## CuPTe2 (R-3m)
PET-OMat-S (machine-learned potential) results
lowest q = 0 optical phonon frequency ν$_{opt}$ (minus sign if imaginary): -43.96 1/cm

## CoRhAl$_{2}$ intermetallic (P4/mmm)
PET-OMat-S (machine-learned potential) results
lowest q = 0 optical phonon frequency ν$_{opt}$ (minus sign if imaginary): 163.8 1/cm

## silver antimonide (Ag$_{3}$Sb) (Pm-3m)
DFT-PBE results
lowest q = 0 optical phonon frequency ν$_{opt}$ (minus sign if imaginary): 77.04 1/cm

## tetragonal ZnF$_{2}$, ε_[100] = +1.6%, uniaxial
DFT-PBEsol results
lowest q = 0 optical phonon frequency ν$_{opt}$ (minus sign if imaginary): 63.77 1/cm
one-third of the trace of the high-frequency dielectric tensor: 2.572
long-wavelength index of refraction (isotropic average): 1.604
expt.: unstrained ZnF2 (rutile, P42/mnm): refractive index = 1.497 (single crystal)

## MgAl$_{2}$S$_{2}$Se$_{2}$ (R-3m), (0001)-plane biaxial strain: -2.4%, cell clamped out of plane
MACE-MPA-0+D3(BJ) (machine-learned potential) results
lowest q = 0 optical phonon frequency ν$_{opt}$ (minus sign if imaginary): 44.11 1/cm

## ZrSiS (P4/nmm)
DFT-PBE results
lowest q = 0 optical phonon frequency ν$_{opt}$ (minus sign if imaginary): 127.9 1/cm

## MgGeO$_{3}$ (C2/m)
rigid-ion Morse (force field) results
lowest q = 0 optical phonon frequency ν$_{opt}$ (minus sign if imaginary): 112.7 1/cm

## NaLiClBr (R3m), ε_[0001] = -2.25%, uniaxial
DFT-PBE results
lowest q = 0 optical phonon frequency ν$_{opt}$ (minus sign if imaginary): 83.14 1/cm
one-third of the trace of the high-frequency dielectric tensor: 2.912
long-wavelength index of refraction (isotropic average): 1.706
signed birefringence (n$_{ε}$ − n$_{ω}$): -0.015

## barium hafnium titanium oxide (Ba$_{2}$HfTiO$_{6}$) (Fm-3m)
DFT-PBEsol results
lowest q = 0 optical phonon frequency ν$_{opt}$ (minus sign if imaginary): 122.6 1/cm
one-third of the trace of the high-frequency dielectric tensor: 5.566
long-wavelength index of refraction (isotropic average): 2.359
signed birefringence (n$_{ε}$ − n$_{ω}$): 0.000

## RuFe6 (C2/m)
PET-OMat-S (machine-learned potential) results
lowest q = 0 optical phonon frequency ν$_{opt}$ (minus sign if imaginary): 107.8 1/cm

## lithium bismuth niobium oxide (Li$_{2}$BiNbO$_{6}$) (R3)
MACE-MPA-0 (machine-learned potential) results
lowest q = 0 optical phonon frequency ν$_{opt}$ (minus sign if imaginary): 140.7 1/cm

## magnesium gold nitride (MgAuN) (F-43m)
PET-OMat-S (machine-learned potential) results
lowest q = 0 optical phonon frequency ν$_{opt}$ (minus sign if imaginary): -240.5 1/cm

## Mg2CdZnO4 (P3m1), +1% biaxial strain in the (11-20) plane
DFT-PBEsol results
lowest q = 0 optical phonon frequency ν$_{opt}$ (minus sign if imaginary): 53.49 1/cm

## CaF2-type CoSi$_{2}$, (001)-plane biaxial strain: +2%, cell clamped out of plane
GFN1-xTB (tight binding) results
lowest q = 0 optical phonon frequency ν$_{opt}$ (minus sign if imaginary): 259.7 1/cm

## CuO (P42/mmc), +1.5% biaxial strain in the (001) plane, other dimensions held
PET-OMAD-S (machine-learned potential) results
lowest q = 0 optical phonon frequency ν$_{opt}$ (minus sign if imaginary): 163.8 1/cm

## ordered AlAs$_{0.5}$Sb$_{0.5}$ (R3m)
SevenNet-0 (machine-learned potential) results
lowest q = 0 optical phonon frequency ν$_{opt}$ (minus sign if imaginary): 67.50 1/cm

## ordered PbS$_{0.5}$Se$_{0.5}$ (P-4m2)
DFT (LDA) results
lowest q = 0 optical phonon frequency ν$_{opt}$ (minus sign if imaginary): -39.43 1/cm

## indium nitride (InN), (11-20)-plane biaxial strain: -2.25%, cell clamped out of plane
MACE-MPA-0 (machine-learned potential) results
lowest q = 0 optical phonon frequency ν$_{opt}$ (minus sign if imaginary): 87.38 1/cm

## ruthenium sulfide (RuS$_{2}$) (Pa-3), at the lattice parameters of RuSe$_{2}$
PET-OMat-S (machine-learned potential) results
lowest q = 0 optical phonon frequency ν$_{opt}$ (minus sign if imaginary): 121.2 1/cm

## potassium scandium hafnium oxide (KScHf$_{2}$O$_{6}$) (Pmm2)
PET-OMat-S (machine-learned potential) results
lowest q = 0 optical phonon frequency ν$_{opt}$ (minus sign if imaginary): 19.40 1/cm

## Fe2PtCo (Pmm2)
PET-OMat-S (machine-learned potential) results
lowest q = 0 optical phonon frequency ν$_{opt}$ (minus sign if imaginary): 70.72 1/cm

## ordered Ga$_{0.5}$Al$_{0.5}$P (P3m1), at the lattice parameters of GaAlAs$_{2}$
DFT-PBEsol results
lowest q = 0 optical phonon frequency ν$_{opt}$ (minus sign if imaginary): 99.22 1/cm

## Mg$_{3}$Zn$_{2}$S$_{3}$Se$_{2}$ (Cm)
PET-OMat-S (machine-learned potential) results
lowest q = 0 optical phonon frequency ν$_{opt}$ (minus sign if imaginary): 62.44 1/cm

## ordered Sn$_{0.4}$Si$_{0.6}$C (P3m1)
PET-OMat-S (machine-learned potential) results
lowest q = 0 optical phonon frequency ν$_{opt}$ (minus sign if imaginary): 80.96 1/cm

## YAl2InN4 (P2/m)
DFT-PBEsol results
lowest q = 0 optical phonon frequency ν$_{opt}$ (minus sign if imaginary): 119.1 1/cm
one-third of the trace of the high-frequency dielectric tensor: 7.998
long-wavelength index of refraction (isotropic average): 2.828

## ScInGa2O6 (P3m1), at 2 GPa
DFT-PBEsol results
lowest q = 0 optical phonon frequency ν$_{opt}$ (minus sign if imaginary): 78.69 1/cm
one-third of the trace of the high-frequency dielectric tensor: 4.622
long-wavelength index of refraction (isotropic average): 2.150
signed birefringence (n$_{ε}$ − n$_{ω}$): -0.029

## Mg2ZnPAs (P3m1)
DFT-PBE results
lowest q = 0 optical phonon frequency ν$_{opt}$ (minus sign if imaginary): 110.3 1/cm

## ordered SnS$_{0.5}$Se$_{0.5}$ (R-3m), -3% (10-10) biaxial strain
PET-OMAD-S (machine-learned potential) results
lowest q = 0 optical phonon frequency ν$_{opt}$ (minus sign if imaginary): -31.36 1/cm

## cubic GaN, ε_[111] = +1.5%, uniaxial
DFT-PBE results
lowest q = 0 optical phonon frequency ν$_{opt}$ (minus sign if imaginary): 496.2 1/cm
one-third of the trace of the high-frequency dielectric tensor: 6.255
expt.: unstrained GaN (zinc blende, F-43m): electronic permittivity = 5.35 (single crystal, 300 K)

## Sn$_{2}$Te$_{2}$SeS (Pm)
PET-MAD-S 1.6 (machine-learned potential) results
lowest q = 0 optical phonon frequency ν$_{opt}$ (minus sign if imaginary): 59.03 1/cm

## bismuth telluride (Bi$_{2}$Te$_{3}$), free-standing 2D crystal, biaxially strained in plane by -0.5%
PET-OMat-S+D3(BJ) (machine-learned potential) results
lowest q = 0 optical phonon frequency ν$_{opt}$ (minus sign if imaginary): 35.76 1/cm

## cadmium telluride (CdTe) (P6$_{4}$22)
DFT-PBEsol results
lowest q = 0 optical phonon frequency ν$_{opt}$ (minus sign if imaginary): 16.88 1/cm